Computed values

r2SCAN ΔSCF on r2SCAN+rVV10 geometries gives a surface O atom (bonded to Zn, and to Si of the adsorbate; 0.1 Å above the adsorbate-free surface's top heavy atom) beside the adsorbed product of the step O-H* + SiH3(NiPr2) → O-SiH3* + HNiPr2 on ZnO(0001) (wurtzite, hydroxylated, 5.6 bridging OH/nm²) (surface coverage 0.92 nm⁻²) (remark: its lab check passed, but had no case like this; the slab has an unscreened polarization field; the product may have lower forms) a final-state term of ΔEB(O 1s) relative to the substrate peak of 0.64 eV.